{"formula": "YPd8Au2", "sg": "C2/m", "case": "(112) surface", "xc": "r2SCAN meta-GGA", "work function [eV]": 4.76}